DFT results

Formula & Symmetry & measured & Method & Remark & Calculated bandgap energy [eV] \\
\hline
MnNa$_2$O$_4$Si & Pc & - & HSE06 & - & 4.0 \\
SrTiTaIr2 & I-4m2 & - & r²SCAN & - & 0.0 \\
CoEu$_2$O$_2$S$_2$Zn & P3m1 & - & HSE06 & - & 0.8 \\
C$_6$H$_{16}$Cl$_4$N$_4$Pt & P2$_1$/c & - & HSE06 & - & 3.1 \\
CaCo$_2$P$_2$ & P$\bar{3}$m1 & - & r²SCAN & - & 0.0 \\
AlCOY & R$\bar{3}$m & - & HSE06 & - & 1.3 \\
C11H22INO2 & P21 & - & HSE06 & - & 5.7 \\
I$_3$InRb & P$\bar{1}$ & - & r2SCAN+rVV10 & - & 2.5 \\
InPtSr & Pnma & - & r²SCAN & - & 0.0 \\
Ac$_2$O$_6$Rb$_3$Tl & C2/m & - & HSE06 & - & 2.7 \\
F$_6$K$_2$NiSr & Pmmn & - & r2SCAN+U & - & 5.4 \\
CsPuS$_2$ & R$\bar{3}$m & - & HSE06 & - & 1.5 \\
C$_{16}$H$_{26}$FeSe$_2$Si$_2$ & P$\bar{1}$ & - & HSE06 & - & 4.9 \\
Na$_3$O$_6$OsSr$_2$ & C2/m & - & HSE06 & - & 3.0 \\
Hg$_2$MgS$_3$ & Cmc2$_1$ & - & HSE06 & - & 1.8 \\
Al$_4$Mg$_2$O$_{18}$Si$_5$ & P1 & - & HSE06 & - & 6.3 \\
CoS$_4$Ta & Pmn2$_1$ & - & HSE06 & - & 0.4 \\
BeO & F$\bar{4}$3m & BeO (P63mc): band gap 10.6 eV & HSE06 & - & 8.7 \\
As$_2$La$_6$PSb$_3$ & C2/m & - & HSE06 & - & 0.0 \\
AcHoO$_3$ & Pnma & - & r²SCAN & 4f levels left out & 5.0 \\
Al$_2$CaF$_9$K & C222$_1$ & - & HSE06 & - & 9.8 \\
Ag$_4$AuGa & Amm2 & - & r²SCAN & - & 0.0 \\
BiNbO$_4$ & C2/c & BiNbO4 (phase not stated): band gap 2.6 eV & HSE06 & - & 3.3 \\
AgLuSe$_2$ & P2$_1$2$_1$2$_1$ & - & r²SCAN & - & 1.6 \\
O$_2$RbTm & R$\bar{3}$m & - & HSE06 & 4f levels left out & 5.2 \\
CdO$_3$V & Pnma & - & r2SCAN+U & - & 1.3 \\
C34H32Cl4CuN6O2 & P-1 & - & r2SCAN+rVV10 & - & 1.5 \\
As$_2$IrLaNi & P4/nmm & - & HSE06 & - & 0.0 \\
C$_{14}$H$_{13}$BClF$_2$N$_3$O & P$\bar{1}$ & - & r2SCAN+rVV10 & - & 1.7 \\
AuTaTe$_5$ & Cmcm & - & HSE06 & - & 0.0 \\
Rb2NaTmCl6 & Fm-3m & - & GW (G0W0@r2SCAN) & 4f levels left out & 8.3 \\
RbRuIrAs2 & I-4m2 & - & HSE06 & - & 0.0 \\